First-principles data

Formula & Symmetry & Functional & Result \\
\hline
monoclinic C$_2$H$_2$N$_6$ & P2$_1$/c & r²SCAN+rVV10 & carbon electric field gradient (V$_{zz}$) -1.52 ×10²¹ V/m²; EFG asymmetry (C) 0.41; hydrogen electric field gradient (V$_{zz}$) 2.82 ×10²¹ V/m²; EFG asymmetry (H) 0.12; magnitude of C$_Q$(H) 0.195 MHz; highest pure quadrupole resonance frequency of hydrogen 0.152 MHz \\
tetragonal Cs$_5$HAt$_4$ & I4 & r²SCAN+rVV10 & hydrogen electric field gradient (V$_{zz}$) -0.009 ×10²¹ V/m²; EFG asymmetry (H) 0.00; magnitude of C$_Q$(H) 0.0006 MHz; highest pure quadrupole resonance frequency of hydrogen 0.0004 MHz; astatine electric field gradient (V$_{zz}$) -5.18 ×10²¹ V/m²; EFG asymmetry (At) 0.69 \\
rhombohedral LuScO$_2$ & R-3m & r²SCAN & lutetium electric field gradient (V$_{zz}$) 22.1 ×10²¹ V/m²; EFG asymmetry (Lu) 0.00; magnitude of C$_Q$(Lu) 1863 MHz; highest pure quadrupole resonance frequency of lutetium 399 MHz; scandium electric field gradient (V$_{zz}$) -14.0 ×10²¹ V/m²; EFG asymmetry (Sc) 0.00 \\
tetragonal VRh$_2$Pd & P4/mmm & r²SCAN & vanadium electric field gradient (V$_{zz}$) -0.22 ×10²¹ V/m²; EFG asymmetry (V) 0.00; magnitude of C$_Q$(V) 0.280 MHz; highest pure quadrupole resonance frequency of vanadium 0.060 MHz; rhodium electric field gradient (V$_{zz}$) -2.89 ×10²¹ V/m²; EFG asymmetry (Rh) 0.53 \\
C15H12N2O4S & P-1 & r²SCAN+rVV10 & sulfur electric field gradient (V$_{zz}$) 17.5 ×10²¹ V/m²; EFG asymmetry (S) 0.81; magnitude of C$_Q$(S) 29.4 MHz; highest pure quadrupole resonance frequency of sulfur 16.2 MHz \\
monoclinic CrAs$_4$ & C2/c & r²SCAN & chromium electric field gradient (V$_{zz}$) 1.49 ×10²¹ V/m²; EFG asymmetry (Cr) 0.25; magnitude of C$_Q$(Cr) 5.41 MHz; highest pure quadrupole resonance frequency of chromium 2.73 MHz \\
monoclinic Ba$_2$NiP$_2$ & C2/m & r²SCAN+rVV10 & nickel electric field gradient (V$_{zz}$) -3.46 ×10²¹ V/m²; EFG asymmetry (Ni) 0.02; magnitude of C$_Q$(Ni) 13.6 MHz; highest pure quadrupole resonance frequency of nickel 6.78 MHz \\
PaHBr6 & P-1 & r²SCAN+rVV10 & protactinium electric field gradient (V$_{zz}$) 26.0 ×10²¹ V/m²; EFG asymmetry (Pa) 0.12; hydrogen electric field gradient (V$_{zz}$) 0.47 ×10²¹ V/m²; EFG asymmetry (H) 0.20; magnitude of C$_Q$(H) 0.033 MHz; highest pure quadrupole resonance frequency of hydrogen 0.026 MHz \\